Computed values

AuAg4In [P3m1], (11-20) surface, 7.4 Å film | LDA | D(E) averaged from about 0.2 eV below to about 0.2 eV above EF: 0.322 states/eV per atom
orthorhombic Sc2WBiO8(010) surface [Cmmm], 6.9 Å thin film | PBEsol | D(E) averaged from about 0.2 eV below to about 0.2 eV above EF: 0.134 states/eV per atom
hcp tin(0001) surface, 21.3 Å thin film | MS0 | D(E) averaged from about 0.2 eV below to about 0.2 eV above EF: 0.523 states/eV per atom
trigonal TaMoSi2C4(11-20) surface [P3m1], 6.3 Å thin film | PBEsol | D(E) averaged from about 0.2 eV below to about 0.2 eV above EF: 0.340 states/eV per atom
tetragonal Au5Cu4Ge [P4/mmm] | HSE06 | D(E) averaged from about 0.2 eV below to about 0.2 eV above EF: 0.228 states/eV per atom
orthorhombic NbCo [Pnma] | HSE06 | D(E) averaged from about 0.2 eV below to about 0.2 eV above EF: 0.380 states/eV per atom
trigonal Cu2SnP2(11-20) surface [P-3m1], 5.7 Å thin film | optPBE-vdW | D(E) averaged from about 0.2 eV below to about 0.2 eV above EF: 0.573 states/eV per atom
TaCrN [P31m], (10-10) surface, 13.1 Å film | PBEsol | D(E) averaged from about 0.2 eV below to about 0.2 eV above EF: 0.719 states/eV per atom | spin polarization near the Fermi level: -0.20 % | largest on-site spin moment: 0.947 μ_B
trigonal V3WAl2C2(11-20) surface [P3m1], 7.3 Å thin film | r²SCAN+SOC | D(E) averaged from about 0.2 eV below to about 0.2 eV above EF: 0.536 states/eV per atom
trigonal Mn2Ga2Ge [P-3m1] | HSE06 | D(E) averaged from about 0.2 eV below to about 0.2 eV above EF: 0.509 states/eV per atom | spin polarization near the Fermi level: -58.71 % | largest on-site spin moment: 3.100 μ_B
orthorhombic Hf3Rh2CuGaAl2 [Amm2] | r2SCAN | D(E) averaged from about 0.2 eV below to about 0.2 eV above EF: 0.233 states/eV per atom
MgInSnBi, (110) film, approximately 7 Å thick, indexed in the ordered unit cell, with Cd on the outermost In sites | r2SCAN | D(E) averaged from about 0.2 eV below to about 0.2 eV above EF: 0.497 states/eV per atom
HfRuSb [F-43m], (110) surface, 13.2 Å film | r2SCAN | D(E) averaged from about 0.2 eV below to about 0.2 eV above EF: 0.886 states/eV per atom
CaY2Te3, (010) film, about 9 Å thick, with strontium in place of the outermost calcium | LDA | D(E) averaged from about 0.2 eV below to about 0.2 eV above EF: 0.477 states/eV per atom
rhombohedral RbWCl6(11-20) surface [R-3m], 4.7 Å thin film | r2SCAN | D(E) averaged from about 0.2 eV below to about 0.2 eV above EF: 1.648 states/eV per atom
cubic PdAuIn2(110) surface [Fm-3m], 11.7 Å thin film | r2SCAN (remark: doubtful) | D(E) averaged from about 0.2 eV below to about 0.2 eV above EF: 0.301 states/eV per atom
monoclinic Ag2Cu3In(010) surface [Cm], 7.6 Å thin film | optB88-vdW (remark: doubtful) | D(E) averaged from about 0.2 eV below to about 0.2 eV above EF: 0.379 states/eV per atom
AuGeTe4, (100) film, approximately 10 Å thick, indexed in the ordered unit cell, with Se on the outermost Te sites | HSEsol+SOC (remark: doubtful) | D(E) averaged from about 0.2 eV below to about 0.2 eV above EF: 0.361 states/eV per atom
hexagonal NbRuGe [P-6m2] | PBEsol | D(E) averaged from about 0.2 eV below to about 0.2 eV above EF: 0.497 states/eV per atom | average electron speed at the Fermi level: 5.713 10⁵ m/s | Voigt–Reuss–Hill shear modulus: 93.29 GPa | polycrystalline Young's modulus (Hill): 246.2 GPa | C11: 410.4 GPa | C12: 228.2 GPa
Ti2As, (001) film, about 14 Å thick | PBEsol | D(E) averaged from about 0.2 eV below to about 0.2 eV above EF: 1.038 states/eV per atom
Ca2MgRh3, (10-10) film, about 10 Å thick (on the ordered crystal's own axes), with Sr for the outermost Ca | HISS | D(E) averaged from about 0.2 eV below to about 0.2 eV above EF: 0.494 states/eV per atom
tetragonal TiTa2NbC4(110) surface [P4/mmm], 6.6 Å thin film | r²SCAN+SOC (remark: doubtful) | D(E) averaged from about 0.2 eV below to about 0.2 eV above EF: 0.258 states/eV per atom
orthorhombic Y2GaTe(001) surface [Cmcm], 6.2 Å thin film | HISS | D(E) averaged from about 0.2 eV below to about 0.2 eV above EF: 0.952 states/eV per atom
monoclinic V2IrTe6 [C2/m] | LDA | D(E) averaged from about 0.2 eV below to about 0.2 eV above EF: 0.724 states/eV per atom | spin polarization near the Fermi level: 53.17 % | largest on-site spin moment: 1.449 μ_B